Compound & Space group & Case & Method & Result \\
\hline
ZrNbCN & R3m & - & DFT-PBEsol & theoretical energy band gap 0.00 eV \\
B2CTe & - & 2D sheet, two layers, parallel, B over B & rev-vdW-DF2 & DOS near EF (about ±0.2 eV) 0.214 states/eV per atom; interlayer binding energy of the bilayer 0.746 J m⁻² \\